Simulation summary

We ran LDA on GaAlCO (P3m1) (at 5 GPa) and found that its computed E_gap is 0.00 eV.